Computed values

aluminum nitride, N–N complex (N_i–N_i), defect charge -1, C1 point symmetry by RPBE at r2SCAN's lattice (remark: the defect has a further local mode, which wasn't calculated) -> shortest N–N bond length at the defect 1.344 Å
amorphous indium gallium zinc oxide with an atomic ratio of In:Ga:Zn = 3:2:1, O atom (bonded to 1 In and 2 Ga at 1.83 to 2.11 Å), defect-free, melt-quenched sample 5 by r2SCAN with semicore states (remark: such values missed their lab check; a learned potential made the glass) -> electric quadrupole coupling constant C_Q of the O-17 nucleus 4.85 MHz
O vacancy with added F near the interface of SiO2 on the polar faces of 4H-SiC (model 3), 0.8 Å into the amorphous SiO2 from interface 1, the Si face (0001) of 4H-SiC against SiO2 by HSE06 (remark: one site in one model; the passivant doesn't stay bonded at the defect; not checked against measurements) -> energy released on binding a free F atom, with the defect in charge state 0 both before and after 4.29 eV, F removal energy referenced to the free atom at EF = (Ec + Ev)/2 of 4H-SiC (positive if bound) 4.29 eV, energy gain on capture of a neutral F atom from vacuum (Fermi level at the 4H-SiC conduction-band minimum, positive if exothermic) 5.16 eV
amorphous InGaZnO4, O atom (bonded to 2 In and 2 Ga; 3.61 Å from the defect) at an O vacancy with one H 3.5 Å away (charge -1; as H on metal; the missing O was bonded to 3 In and 1 Ga; the metals nearest to the vacant site are In at 1.6 Å, In at 1.8 Å, In at 2.2 Å, Zn at 3.5 Å and Ga at 3.6 Å) by r2SCAN (remark: such values missed their lab check; a learned potential made the glass; metals trap two of the electrons, and in HSE06 such forms are almost never as stable as charge +1; the sign means little, as η is near 1) -> electric quadrupole coupling constant C_Q of the O-17 nucleus 1.34 MHz, asymmetry ηQ of the quadrupole coupling tensor 0.93
aqueous-phase [Te(C3H3O4)(OH)3], seesaw, singlet, ligand bound by 1 carboxyl O, protonated at carboxyl O; ligand, in any protonation state: malonate by B3LYP-D4/C-PCM with no outer waters -> r(Te–O_carboxyl) 2.354 Å, shortest Te–O(hydroxo) bond distance 1.943 Å, longest Te–OH bond length 1.973 Å
4H-silicon carbide, Ga–Mg complex (Ga_Si–Mg_Si), 4H polytype, charge -1, spin 1, on the hexagonal site of Si and the quasi-cubic site of Si, about C1 symmetry, nucleus: Mg with 4 C at 2.06 to 2.16 Å, part of the defect, 2.11 Å from the atom with the most spin by PBEsol on HSE06 geometries (remark: the ground state is unsure; the isotropic part lacks core polarization) -> A_iso(²⁵Mg) 1.97 MHz, anisotropic ²⁵Mg hyperfine coupling constant b (A∥ = a + 2b) 1.35 MHz
amorphous indium gallium zinc oxide with an atomic ratio of In:Ga:Zn = 1:3:6, O atom (bonded to 2 Ga and 1 Zn; 3.48 Å from the defect) at an O vacancy holding one H (charge +1; as H on metal; the missing O was bonded to 1 Ga and 3 Zn; nearest metals Zn at 1.7 Å, Zn at 2.1 Å, Ga at 2.7 Å, Zn at 2.7 Å and Ga at 3.5 Å) by HSE06 on r2SCAN geometries (remark: such values missed their lab check; a learned potential made the glass; the sign means little, as η is near 1) -> electric quadrupole coupling constant C_Q of the O-17 nucleus 4.68 MHz
zinc blende AlN with Mg on 18.8% of the cation sites and compensating vacancies on 6.25% of the N sites, stress-free, one quasi-random Al39Mg9N45 cell by r2SCAN (remark: not checked against measurements) -> energy relative to the wurtzite phase 105.8 meV per formula unit
NbN (P-6m2), Ir migration by the interstitial mechanism by PBEsol on r2SCAN geometries (remark: not checked against measurements) -> in-plane migration barrier, (001) plane 1.86 eV, upper bound on the migration barrier for three-dimensional diffusion 2.81 eV, highest saddle-point energy along the Ir diffusion path relative to bulk Ir 13.25 eV
bare (001)-oriented monoclinic ZrO2 surface, ordered monolayer of the carboxylic acid C7H6O2 (R-COOH → RCOO* + H*, R = phenyl, H* on a surface anion), coverage 3.73 molecules nm⁻², 1 per surface cell by BEEF-vdW on rev-vdW-DF2 geometries (remark: not checked against measurements; the surface may rebuild to a lower form; includes a rearrangement of the surface) -> energy of reaction per attached molecule starting from the unfunctionalised substrate and the gas (negative if downhill) -1.85 eV
Si2H6(ads) → SiH3SiH2(ads) + H(ads) on Me-amd-precovered (3.2 nm⁻²) Co/Si-terminated CoSi(100), 1.56 nm² cell, Me-amd: N,N'-dimethylacetamidinate by harmonic transition-state theory on RPBE//rev-vdW-DF2 (remark: the layer rearranges into a lower form than its reference; the layer has a lower arrangement that the search missed) -> log10 of the backward rate constant in site⁻¹ s⁻¹ at 300 °C and unit coverages 7.6
H-terminated Si0.5Ge0.5(100)-(2×1) with one H per dimer atom, etch step (*Ge)(*Si)GeH2 → the surface without it + GeH2(g) (GeH2 leaving; once the site has reacted with 1 H2), at the Ge that starts bonded to H at 1.53, H at 1.54, Si at 2.39 and Ge at 2.43 Å, whose 2.39 Å bond breaks, whose 2.43 Å bond breaks, 1.22 nm² cell by HSE06-D3(BJ)//r2SCAN+rVV10 (remark: its k-points omit Γ, so the gap may be too wide; one random arrangement of the alloy) -> calculated thin-slab energy gap before the reaction step, taking surface states into account 2.15 eV, vacuum-referenced highest occupied eigenvalue of the slab prior to the step -5.27 eV, slab LUMO energy vs. vacuum before the reaction step -3.12 eV, calculated band gap Eg of the thin slab after reaction (surface states included, any gas-phase product removed) 1.03 eV, highest occupied eigenvalue of the reacted slab, referenced to the vacuum level, with no gas-phase products present -5.34 eV, slab LUMO energy vs. vacuum after reaction, with any gas-phase product removed -4.31 eV